Within DFT-r2SCAN, a substitutional Se impurity at the O site in monoclinic HfO$_{2}$ (O site in a shell of 3 Hf, mean radius 2.08 Å, charge states +1 and 0 with net moments of 1 μB and 0 μB respectively) (remark: it has rearranged away from the named sites; one charge is never the lowest (negative U); such energies were too low in their lab check) is found to have a vertical emission energy for radiative capture of an electron by the defect in charge state +1 of 2.19 eV and an optical ionization energy (vertical) for electron detrapping from charge 0 of 4.18 eV.